With r2SCAN, we obtain for NaB2AsO6 [I41/a, #88] a V/N of 10.8 A^3/atom.